Crystal; Space group; Functional; Result
Ca-La-Ni-Al compound CaLa₂Ni₄Al₂; C2/m; DFT-r2SCAN; "Im ε_inter at ħω = 3 eV 12; Im ε_inter at ħω = 5 eV 5.1"
BaAl3Si; I4mm; DFT-r2SCAN; "Im ε_inter at ħω = 0.5 eV 31; Im ε_inter at ħω = 0.75 eV 32; Im ε_inter at ħω = 1 eV 26; Im ε_inter at ħω = 1.25 eV 24; Im ε_inter at ħω = 1.5 eV 22; Im ε_inter at ħω = 2 eV 27"